| Crystal | Symmetry | Functional | Remark | Energy of mixing from RbIF and RbBrF in the I4/mmm structure [meV/atom] |
|---|---|---|---|---|
| Rb₄IBr₃F₄ | Amm2, #38 | r2SCAN-L | doubtful: it includes the strain energy of another functional's geometry | -3.896 |